Calculated properties

Q: What does HSE06+D3(BJ) give for InGeBiS (space group P3m1)?
A: The me* is 0.22 m0.

Q: What does LDA give for triclinic TlHGeF6 (space group P1, no. 1) (remark: doubtful: it includes the strain energy of another functional's geometry)?
A: The formation energy per atom is -2.3 eV/atom.

Q: What does PET-OMAD-S (machine-learned potential) give for orthorhombic ZrRhNiCu (space group Pmmm, no. 47) (uniaxial [001] strain of +4.5%)?
A: The strain energy Es is 16.17 meV per atom and the applied uniaxial stress (σ > 0 for tension) is 8.044 GPa.

Task: estimate the PBEsol result for orthorhombic OsAu5 (space group Cmmm, no. 65).
Answer: bulk elastic modulus 202 GPa

Q: What does LDA give for hexagonal Sc2PBi (space group P6_3/mmc, no. 194) ((11-20) in-plane biaxial strain of +1%) (remark: doubtful: it relaxed to a cell whose proportions differ from the given one's by over 8%)?
A: The volume per atom is 21 Å3/atom.

Q: What does r2SCAN+D3(BJ) give for monoclinic Hf2ZrSSe5 (space group Cm, no. 8)?
A: The volume per atom is 25 Å3/atom.

Task: estimate the HSE06 result for monoclinic In3AlP3Sb (space group Cm, no. 8).
Answer: volume per atom 26 Å3/atom

Q: What does PBEsol give for Hf4BN3 (space group Pm-3m)?
A: The lowest zone-center optical phonon frequency (negative if imaginary) is 149.1 cm⁻¹.

Q: What does PBEsol give for triclinic AgTlSnCl5F (space group P1, no. 1)?
A: The bulk elastic modulus is 12 GPa.

Task: estimate the HISS result for PdIn3Zn4 (space group P4/mmm).
Answer: volume per atom 19 Å3/atom

Q: What does r2SCAN give for tetragonal W2Au3Zn (space group P4/mmm, no. 123)?
A: The formation energy per atom is 0.3 eV/atom.

Task: estimate the r2SCAN+D3(BJ) result for tetragonal RbKLi2Se2 (space group P4mm, no. 99) ((110) in-plane biaxial strain of +3%).
Answer: static dielectric constant ε0 8

Task: estimate the PBEsol result for NdIr2 (space group Fd-3m).
Answer: lowest zone-center optical phonon frequency (negative if imaginary) 59.71 cm⁻¹

Task: estimate the HSEsol result for cubic CrFe4Ni (space group F-43m, no. 216).
Answer: density of states within about 0.2 eV of the Fermi energy 0.225 states/eV per atom, spin polarisation of the electronic states near the Fermi level 16.40 % and maximum local spin moment 3.687 μ_B

Task: estimate the r2SCAN result for monoclinic Au2Ga2S3Se (space group C2, no. 5).
Answer: hole effective mass (harmonic mean over directions) 0.844 m0

Q: What does r2SCAN give for tetragonal RhPd (space group I4_1/amd, no. 141)?
A: The volume per atom is 14 Å3/atom.

Task: estimate the PET-OMAD-S (machine-learned potential) result for Ir3PtSi4 (space group P4/mmm) (remark: without LO-TO splitting).
Answer: highest phonon wavenumber at q = 0 (without LO–TO splitting) 429 cm⁻¹

Q: What does PBEsol give for orthorhombic ordered Hf0.25Zr0.75Ag2 (space group Immm, no. 71) (in the HfZr3Pd8 lattice)?
A: The lowest zone-center optical phonon frequency (negative if imaginary) is -39.41 cm⁻¹.

Task: estimate the PBEsol result for Ca2Pd3As (space group R-3m).
Answer: formation energy per atom -0.8 eV/atom

Q: What does PBEsol give for HgCd2SSe2 (space group P3m1)?
A: The elastic stiffness c44 is 13.49 GPa, the isotropic Poisson ratio (VRH) is 0.370, the speed of sound (longitudinal, polycrystalline) is 3.458 km/s, the polycrystalline transverse sound velocity is 1.568 km/s and the Debye temperature ΘD from the average sound velocity is 175.1 K.

Task: estimate the HISS result for cubic CaYIr4 (space group F-43m, no. 216) ((001) in-plane biaxial strain of +3%, no out-of-plane cell relaxation) (remark: doubtful: this method may have relaxed the cell to another structure than the given one; without LO-TO splitting).
Answer: highest phonon wavenumber at q = 0 (without LO–TO splitting) 222 cm⁻¹

Q: What does SCAN+rVV10 give for tetragonal Ca2Mg3La (space group P4/mmm, no. 123) (remark: doubtful: it includes the strain energy of another functional's geometry)?
A: The formation energy per atom is -0.1 eV/atom.

Task: estimate the optB86b-vdW result for Tl2Se (space group P-3m1) (remark: without LO-TO splitting).
Answer: highest phonon wavenumber at q = 0 (without LO–TO splitting) 99 cm⁻¹

Q: What does r2SCAN give for Cu2HgSnS4 (space group I-42m)?
A: The unit-cell edge length a is 5.588 Å, the lattice constant c is 10.93 Å, the ρ is 5.593 g/cm3, the nearest-neighbor distance averaged over all atoms is 2.357 Å and the average distance from Cu to its 4 nearest neighbors is 2.307 Å.
Experiment gives it a = 5.576, c = 10.871 Å (stannite, 300 K) and a density of 5.56 g/cm³ (tetragonal, directly measured, not X-ray).